DFT results

We ran r²SCAN on Ag3Au in Pmmn and found that its bare plasma frequency ωpl is 7.97 eV, its RMS Fermi velocity is 12.7 ×10⁵ m/s, its ρλ is 10.1 ×10⁻¹⁶ Ω m², its ωp,min is 7.94 eV, its maximum plasma frequency is 8.02 eV and its ρλ product along the best axis is 10.0 ×10⁻¹⁶ Ω m².